Calculated properties

a free-standing (-111) film of 5 cation layers cut from monoclinic (P21/c) ZrO2, at -3% biaxial strain, bare by r2SCAN+rVV10 (remark: not checked against measurements) → in-plane stress along the 6.56 Å cell edge in the bulk crystal at the same strain (tensile positive) -13.12 GPa, bulk in-plane stress normal to the 6.56 Å cell axis at the film's strain (negative if compressive) -14.94 GPa, σ12 magnitude for bulk material strained to match the film (axis 1 along the 6.56 Å cell edge, axis 2 in-plane) 1.81 GPa, surface stress component parallel to the 6.56 Å lattice vector (positive = tensile) 3.63 N/m, in-plane surface stress normal to the 6.56 Å lattice vector (positive = tensile) 2.77 N/m, absolute shear surface stress along the 6.56 Å lattice vector 0.07 N/m